First-principles data

Compound; Space group; Functional; Result
triclinic Cs4H4Te2O10·10H2O; P-1, #2; DFT-r2SCAN; "electrons per atom (filled shells, Te 5p) 1.3; band centre from the valence band top (filled shells, Te 5p) -4.92 eV; electrons per atom (filled shells, O 2p) 5.0; band centre from the valence band top (filled shells, O 2p) -2.53 eV"
hexagonal AgAu6Sn; P-6m2, #187; DFT-r2SCAN; "mean Bader basin volume (Ag) 15.6 Å³; mean Bader basin volume (Au) 18.8 Å³; mean Bader basin volume (Sn) 16.4 Å³"
monoclinic Y3Ag2Al4; C2/m, #12; DFT-r2SCAN; "plasma frequency 3.31 eV; rms Fermi velocity 4.34 ×10⁵ m/s; resistivity times mean free path 21.1 ×10⁻¹⁶ Ω m²; lowest plasma frequency 2.73 eV; highest plasma frequency 3.79 eV; resistivity times mean free path along best axis 15.8 ×10⁻¹⁶ Ω m²"
monoclinic La3Y2NbN6; C2/m, #12; DFT-HSE06; calculated band gap 0.00 eV
tetragonal Ti3Ru2; P4/mmm, #123; DFT-r2SCAN; resistivity times mean free path along worst axis 28.4 ×10⁻¹⁶ Ω m²
tetragonal NpPd2Ge2; I4/mmm, #139; DFT-r2SCAN; density 10.6 g/cm³
MnFeZnN; R3m; DFT-r2SCAN; "permittivity at 633 nm (ε1) -0.30; permittivity at 633 nm (ε2) 18"
trigonal RhPt2; P-3m1, #164; DFT-r2SCAN; "mean Bader basin volume (Rh) 13.7 Å³; mean Bader basin volume (Pt) 15.5 Å³"
hexagonal CaNiZn; P63/mmc, #194; DFT-r2SCAN; resistivity times mean free path along worst axis 20.8 ×10⁻¹⁶ Ω m²
tetragonal HfCoSi; P4/nmm, #129; DFT-r2SCAN; "wavelength (dip in reflectance) 420 nm; reflectance (dip in reflectance) 34 %"
Tl3CuF6; R-3m; DFT-r2SCAN; "hole mass (in the ab plane) 0.88 m_e; hole mass (along c) 0.45 m_e"
trigonal Y2Pt12Si7; P-3, #147; DFT-r2SCAN; "nearest neighbours (Pt–Si) 2.37 Å; nearest neighbours (Y–Pt) 3.07 Å"